Simulation summary

At the r2SCAN meta-GGA level, ZrZnSb2 [Pmmn] shows a net magnetization of 0.0 μ_B/atom.

At the r²SCAN+rVV10 level, ordered RuTe0.25Se1.75 [Pm] shows a net magnetization of 0.0 μ_B/atom.

At the r2SCAN meta-GGA level, FePd2 [I4/mmm] shows a net magnetization of 1.3 μ_B/atom.

At the r2SCAN meta-GGA level, SrNb2O4 [Pbcm] shows a net magnetization of 0.0 μ_B/atom.

At the r²SCAN+rVV10 level, Al7Sb5Te3 [R3m] shows a net magnetization of 0.0 μ_B/atom.

According to r²SCAN+rVV10, Ti3Ta3Ru8Sn2 [Pm-3m] (remark: the magnetic order is undecided) has a net magnetization of 0.0 μ_B/atom.

At the r²SCAN+rVV10 level, RbNa2Th6Mg8P8N6H [P3m1] shows a net magnetization of 0.0 μ_B/atom.

According to r2SCAN meta-GGA, rock salt magnesium selenide has a net magnetization of 0.0 μ_B/atom.